Computed values

## Li2MgPd4Al [No. 166]
r2SCAN results
interband ε2 (0.5 eV): 86
interband ε2 (0.75 eV): 49
interband ε2 (1 eV): 30
interband ε2 (1.25 eV): 20
interband ε2 (1.5 eV): 14
interband ε2 (2 eV): 13